DFT results

Crystal  Symmetry  System  Functional  WF [eV]
SrMgAu5  I-4m2  (100) facet, 14.3 Å film  vdW-DF-cx  4.54